Computed values

C (Fd-3m) by rev-vdW-DF2 -> G_Hill 518.7 GPa, aggregate Young's modulus Y (VRH) 1109 GPa, second-order elastic constant C11 1048 GPa, second-order elastic constant C12 120.3 GPa, second-order elastic constant C44 559.0 GPa; vs observed: shear modulus 535.7 GPa (diamond, isotropic polycrystal average), Young's modulus 1200 GPa (diamond, approximate value), C11 1076 GPa (diamond, 300 K), C12 124 GPa (diamond, single crystal, 298 K), C44 578 GPa (diamond, single crystal, 298 K)
monoclinic SnGeSi₂O₈ (C2) by SevenNet-0 (machine-learned potential) -> G_Hill 23.84 GPa, aggregate Young's modulus Y (VRH) 49.24 GPa
B2 GdMg by MACE-MPA-0 (machine-learned potential) -> G_Hill 24.34 GPa, aggregate Young's modulus Y (VRH) 60.75 GPa, second-order elastic constant C11 54.89 GPa, second-order elastic constant C12 32.82 GPa, second-order elastic constant C44 41.02 GPa, Voigt-Reuss-Hill Poisson ratio ν_VRH 0.248
tetragonal TaGe (I4₁md) by PET-MAD-S 1.6 (machine-learned potential) -> G_Hill 112.9 GPa, aggregate Young's modulus Y (VRH) 277.2 GPa, second-order elastic constant C11 285.1 GPa, second-order elastic constant C12 160.4 GPa, second-order elastic constant C13 101.7 GPa, second-order elastic constant C33 245.3 GPa